(100) Mg3Rh2Zn4 surface in C2/m, thickness t = 16.6 Å
functional: HSE12s
calculated energy gap: 0.00 eV

H3LiO2 in C2/m, neutral point defect v_H (site 1 of 2), 48-atom simulation cell
functional: r2SCAN+D3(BJ)
net spin magnetic moment per cell: 1 μ_B

Sn3SiGe in Imma
functional: DFT-HSE06
electronic DOS in a window of about ±0.4 eV centered on the Fermi energy: 0.049 states/eV per atom
enthalpy of mixing ΔH_mix from the Imma end members Sn3Si2 and Sn3Ge2: 4.388 meV per atom

Pb7S2Se5 in C2/m, point defect Bi_S, 1 out of 6
functional: BEEF-vdW
remark: doubtful: it includes the strain energy of another functional's geometry
substitution energy E_sub: 2.53 eV

Pb2MgGeS4 in Pmm2
functional: DFT-r2SCAN
atomic volume: 22.9 A^3/atom

As2Cd in I4122, point defect In_As, 1 out of 16
functional: DFT-HSE06
net spin magnetic moment per cell: 0.000 μ_B
largest local magnetic moment (spin contribution): 0.000 μ_B

Cu3Ga4GeSr2 in P-4m2, point defect Al_Ge, 1 out of 4
functional: r2SCAN+rVV10
substitution energy E_sub: -0.16 eV

Zn4SSe2Te in Amm2, Hg substituting for Zn (next to 2 Se and 2 Te), 1 in 16
functional: DFT-HSE06
remark: doubtful: it includes the strain energy of another functional's geometry
substitution energy E_sub: 1.30 eV

TiMo3 in Fm-3m, Sc substituting for Ti, 1 in 8
functional: DFT-HSE06
substitution energy E_sub: 1.34 eV

Ag6Al in C2/m, (001) surface, 12.6 Å film
functional: vdW-DF2
electronic DOS in a window of about ±0.2 eV centered on the Fermi energy: 0.270 states/eV per atom

InMgZr2 in I4/mmm
functional: DFT-HSE06
calculated energy gap: 0.00 eV

SSeTe2Zn4 in P1
functional: DFT-PBEsol
calculated energy gap: 0.85 eV

(110) AgMgP surface in F-43m, thickness t = 6.4 Å
functional: DFT-HSE06
calculated energy gap: 0.61 eV

Ag2NiZn5 in I4/mmm, neutral point defect v_Zn (13-fold site), 32-atom simulation cell
functional: DFT-PBEsol
electronic DOS in a window of about ±0.4 eV centered on the Fermi energy: 0.274 states/eV per atom

Ta3V3O13 in Cm
functional: DFT-HSE06
cell length a: 12.75 Å
b-axis lattice constant: 3.817 Å
lattice parameter c: 10.19 Å

Ge4La3Pd2Pt2 in Immm, neutral point defect v_La (14-fold site), 33-atom simulation cell
functional: rev-vdW-DF2
electronic DOS in a window of about ±0.4 eV centered on the Fermi energy: 0.634 states/eV per atom